* CoMn5Se12 (space group C2/m): r2SCAN+rVV10 magnetization M 0.8 μB/atom
* tetragonal Hf2Au (space group #139): r2SCAN meta-GGA product of resistivity and electron mean free path along the least favourable axis 31.6 ×10⁻¹⁶ Ω m²
* hexagonal Li2Ba2BiP (space group #187): r2SCAN+rVV10 mn* parallel to the (001) plane 0.34 m_0, electron effective mass along c 0.80 m_0
* BaYMnO4 (space group Pnma): r2SCAN+U formation energy from the elements -3.1 eV atom⁻¹
* tetragonal TaRh2Au (space group #123): r2SCAN meta-GGA unscreened free-electron (Drude) plasma energy 2.79 eV, lowest unscreened intraband plasma energy over electric-field directions 2.47 eV, lowest bulk plasmon energy 13.22 eV, absorptance averaged over the solar spectrum in the opaque limit 41 %, VLT (10 nm film) 10 %, spectral extent of optical hyperbolicity 0.00 eV
* triclinic C9H16B9CoP2 (space group #2): r2SCAN+rVV10 24 component of the elastic stiffness tensor in Voigt notation 0.0 GPa, 25 component of the elastic stiffness tensor in Voigt notation -1.2 GPa, 26 component of the elastic stiffness tensor in Voigt notation 0.9 GPa, 34 component of the elastic stiffness tensor in Voigt notation 1.1 GPa, 35 component of the elastic stiffness tensor in Voigt notation 1.9 GPa, 36 component of the elastic stiffness tensor in Voigt notation -0.4 GPa
* triclinic AlSb2Se2Cl4 (space group #2): r2SCAN+rVV10 m*h (∥ [01−1]) 0.30 m_0
* orthorhombic Rb2KH3 (space group #71): r2SCAN+rVV10 conduction-band effective mass 0.51 m_0
* Li4CoCrO6 (space group C2): r2SCAN+U average volume per atom 8 Å3/atom
* tetragonal CaMg2Ag (space group #129): r2SCAN meta-GGA partial DOS of Ca 3d states at EF per eV and Ca atom 0.60, partial DOS of Ag 4d states at EF per eV and Ag atom 0.029
* monoclinic Na2Ga2As3 (space group #14): r2SCAN meta-GGA minimum gallium–arsenic bond distance d_min 2.43 Å, shortest As–As distance 2.48 Å, minimum sodium–arsenic bond distance d_min 2.86 Å
* orthorhombic CaYNiS3 (space group #63): r2SCAN meta-GGA occupation n_4d per Y atom 2.0, occupation n_3d per Ni atom 8.8, mean energy of the filled nickel 3d states measured from the Fermi level -1.98 eV, occupation n_3p per S atom 5.0, mean energy of the filled sulfur 3p states measured from the Fermi level -3.84 eV
* monoclinic Sc2Ni2Cu (space group #15): r2SCAN meta-GGA absolute value of eQV_zz/h at the nickel nucleus 20.8 MHz, highest-frequency Ni NQR line 11.0 MHz, copper electric field gradient (Vzz) -4.19 ×10²¹ V/m², η of the EFG at Cu 0.30, absolute value of eQV_zz/h at the copper nucleus 22.3 MHz, highest-frequency Cu NQR line 11.3 MHz
* monoclinic Li2CrVO4 (space group #12): r2SCAN+U electron mass 15° off the c-axis 2.0 m_0, conduction-band effective mass along b 4.2 m_0, effective mass of conduction electrons along a direction inclined 15° to the reciprocal lattice vector a* 8.3 m_0
* orthorhombic Pd2RhS4 (space group #74): r2SCAN meta-GGA ε2^inter(0.5 eV) 22, ε2^inter(0.75 eV) 20, ε2^inter(1 eV) 22, ε2^inter(1.25 eV) 25, ε2^inter(1.5 eV) 20, ε2^inter(2 eV) 16
* Mo2TeSe3 (space group P-6m2): r2SCAN+rVV10 rate of change of the band gap with pressure 20.4 meV/GPa, calculated volumetric deformation potential of the energy gap -0.77 eV, calculated volume deformation potential of the minimum direct band gap -1.95 eV, bulk modulus of elasticity 37.5 GPa